DFT results

Σ3 (111) twin boundary in B20 CoSi
functional: DFT-r2SCAN
shortest Co-Co contact: 2.59 Å
minimum Co-Si distance: 2.22 Å
shortest Si-Si contact: 2.55 Å

Σ27 (115)[1-10] symmetric tilt grain boundary in fluorite CoSi2
functional: DFT-r2SCAN
shortest Co-Co contact: 2.47 Å
minimum Co-Si distance: 2.20 Å
shortest Si-Si contact: 2.30 Å

O1-CoO2 (P-3m1)
functional: rev-vdW-DF2
remark: has imaginary modes; open d shells are described poorly without a U
shortest Co-Co interatomic distance: 2.805 Å
minimum Co-O distance: 1.867 Å
shortest O-O interatomic distance: 2.463 Å